Computed values

r²SCAN+rVV10//rev-vdW-DF2 run on reaction Ni(tmeda)Cl2* → Ni(CH3N(CH2)CH2CH2N(CH3)CH3)Cl2* + H* on Al/Ni-terminated NiAl(110) precovered with 11.0 H per nm², 1.64 nm² cell, tmeda: tetramethylethylenediamine (remark: the same calculation in rev-vdW-DF2 missed its lab check on clean surfaces' barriers; may be bound too weakly, as this method favours another spin) finished: activation energy (E_a) relative to the adsorbed reactant state = 1.72 eV, difference in gas-referenced transition-state energy between the covered and clean surfaces (covered − clean) = 0.26 eV
RPBE//rev-vdW-DF2 run on the reaction CH2CH(CH)O* → CHCH(CH)O* + H* on Rh(100) finished: activation energy (E_a) relative to the adsorbed reactant state = 0.75 eV
RPBE//rev-vdW-DF2 run on the reaction H2* → 2 H* on Si-terminated MnP-type RhSi(011) (axes b < a < c) precovered with 8.8 Cl per nm², 1.58 nm² cell (remark: the reactant is unbound in this method, so this means little) finished: activation energy (E_a) relative to the adsorbed reactant state = 0.10 eV
r²SCAN+rVV10//rev-vdW-DF2 run on HCHO* → CH2* + O* on Ru(0001) already carrying 2.9 × 10¹⁴ PF3/cm², 1.02 nm² surface supercell (remark: the same calculation in rev-vdW-DF2 missed its lab check on clean surfaces' barriers) finished: activation energy (E_a) relative to the adsorbed reactant state = 0.93 eV, reverse E_a relative to isolated adsorbed products = 2.12 eV, difference in gas-referenced transition-state energy between the covered and clean surfaces (covered − clean) = 0.01 eV
optB88-vdW//rev-vdW-DF2 run on the reaction SiHCl3* → SiHCl2* + Cl* on Si-terminated PtSi(011) (axes b < a < c) precovered with 3.8 CH3 per nm², 1.58 nm² cell (remark: the same calculation in rev-vdW-DF2 missed its lab check on clean surfaces' barriers; the saddle is mainly another motion than the bond's breaking) finished: activation energy (E_a) relative to the adsorbed reactant state = 0.53 eV, reverse E_a relative to isolated adsorbed products = 1.89 eV, apparent activation energy relative to the gas-phase reactant = -0.08 eV
optB88-vdW//rev-vdW-DF2 run on surface reaction CF3C(O)CC(CF3)O* → CF2C(O)CC(CF3)O* + F* over θ-CuAl2(101) (Al/Cu termination) (remark: the same calculation in rev-vdW-DF2 missed its lab check) finished: activation energy (E_a) relative to the adsorbed reactant state = 0.20 eV
r²SCAN+rVV10//rev-vdW-DF2 run on dissociation of adsorbed BH3 into adsorbed BH2 and H on F-precovered Mo(321) (10.8 F atoms per nm²), 1.11 nm² surface supercell (remark: the same calculation in rev-vdW-DF2 missed its lab check on clean surfaces' barriers; the layer rearranges into a higher form than its reference, and a lower one may exist) finished: activation energy (E_a) relative to the adsorbed reactant state = 0.14 eV
rev-vdW-DF2 run on the reaction CHCHCH* → C2H2* + CH* on Al/Cu-terminated η2-CuAl(001) (axes b < c < a) (remark: this method missed its lab check; the surface itself rearranges) finished: activation energy (E_a) relative to the adsorbed reactant state = 2.12 eV
rev-vdW-DF2 run on Si3H8(ads) → SiH3SiH2SiH2(ads) + H(ads) on TaSi2(10-12) (Si termination, Si precoverage 11.8 nm⁻²), 1.53 nm² surface supercell (remark: this method missed its lab check on clean surfaces' barriers) finished: activation energy (E_a) relative to the adsorbed reactant state = 0.51 eV, reverse E_a relative to isolated adsorbed products = 1.67 eV, apparent activation energy relative to the gas-phase reactant = -0.15 eV
RPBE//rev-vdW-DF2 run on H2O2(ad) → 2 OH(ad) on Ir(111) (CH2CHCH2 precoverage: 2.9 nm⁻²), 1.03 nm² surface supercell finished: activation energy (E_a) relative to the adsorbed reactant state = 0.37 eV, reverse E_a relative to isolated adsorbed products = 2.50 eV
r²SCAN+rVV10//rev-vdW-DF2 run on CH2CNCCH2* dissociation to CH2CNCCH* + H* on the CoSi2(110) surface exposing both Co and Si (remark: the same calculation in rev-vdW-DF2 missed its lab check) finished: activation energy (E_a) relative to the adsorbed reactant state = 0.85 eV
r²SCAN+rVV10//rev-vdW-DF2 run on splitting of chemisorbed CH2CHCH into adsorbed CHCHCH and a hydrogen adatom on Al-terminated Ni2Al3(10-11) (remark: the same calculation in rev-vdW-DF2 missed its lab check) finished: activation energy (E_a) relative to the adsorbed reactant state = 1.26 eV
optB88-vdW//rev-vdW-DF2 run on reaction cyclo[C(CH3)N(CH3)SiHN(CH3)]* → SiHN(C(CH3)(NCH3))(CH3)* on Ni/Si-terminated NiSi(010) (axes b < a < c) (remark: the same calculation in rev-vdW-DF2 missed its lab check) finished: activation energy (E_a) relative to the adsorbed reactant state = 0.10 eV
optB88-vdW//rev-vdW-DF2 run on the reaction CH3OH* → CH3* + OH* on Mo/Si-terminated tetragonal MoSi2(110) (remark: the same calculation in rev-vdW-DF2 missed its lab check) finished: activation energy (E_a) relative to the adsorbed reactant state = 1.54 eV, apparent activation energy relative to the gas-phase reactant = 0.64 eV
rev-vdW-DF2 run on Si2H6* dissociation to SiH3SiH2* and H* on the Co/Si-terminated CoSi(100) surface at a preadsorbed PF3 coverage of 4.3 nm⁻², 1.17 nm² surface supercell (remark: this method missed its lab check on clean surfaces' barriers) finished: activation energy (E_a) relative to the adsorbed reactant state = 0.16 eV, reverse E_a relative to isolated adsorbed products = 0.14 eV, apparent activation energy relative to the gas-phase reactant = -0.96 eV, difference in gas-referenced transition-state energy between the covered and clean surfaces (covered − clean) = 1.09 eV
rev-vdW-DF2 run on reaction Sc(MeCp)* → Sc(cyclo[C(CH2)CHCHCHCH])* + H* on Sc/Si-terminated ScSi(010) (axes c < a < b) (remark: this method missed its lab check; the barrier may be too low, as DFT didn't follow the whole path) finished: activation energy (E_a) relative to the adsorbed reactant state = 0.46 eV